With r2SCAN+U ΔSCF, scaled to measurement, we obtain for monoclinic CaBa₂Li₄Si₂N₆ (C2/m, no. 12) an estimated lowest 4f→5d absorption energy of Ce³⁺ of 2.21 eV.